First-principles data

zinc-blende ZnS, Cr_i defect by r²SCAN with HSE06 band edges (remark: a lower state may be missing; such peaks were too low in GaN) -> emission peak energy for radiative electron capture in charge state +2 1.57 eV
HfZrO4 (hafnium zirconate) [#65], Cd_Hf defect by r²SCAN with HSE06 band edges + a polaron self-interaction correction (remark: such peaks were too low in GaN) -> emission peak energy for radiative electron capture in charge state -1 3.09 eV
cubic SrTiO3 [Pm-3m], Rh on Sr's site by r²SCAN with HSE06 band edges (remark: such peaks were too low in GaN) -> emission peak energy for radiative electron capture in charge state +2 1.68 eV
zircon (ZrSiO4), Cl_i defect by r²SCAN with HSE06 band edges (remark: a lower state may be missing; such peaks were too low in GaN) -> emission peak energy for radiative electron capture in charge state 0 2.09 eV
zinc-blende cadmium(II) telluride [#216], Pb_Cd defect by r²SCAN+rVV10 with HSE06 band edges (remark: such peaks were too low in GaN) -> emission peak energy for radiative electron capture in charge state +1 0.84 eV
zinc-blende ZnSe [F-43m], interstitial Pd by r²SCAN with HSE06 band edges (remark: a lower state may be missing; such peaks were too low in GaN) -> emission peak energy for radiative electron capture in charge state +1 1.17 eV
MgZnO2 [Pmc21], Na on Mg's site, an ordered alloy by r²SCAN with HSE06 band edges + a polaron self-interaction correction (remark: such peaks were too low in GaN; this method missed its lab check on levels) -> emission peak energy for radiative electron capture in charge state 0 1.99 eV